BiSbS3, Sn_Bi center in a sheet, 1 in 4 by vdW-DF-cx → vacuum work function 5.54 eV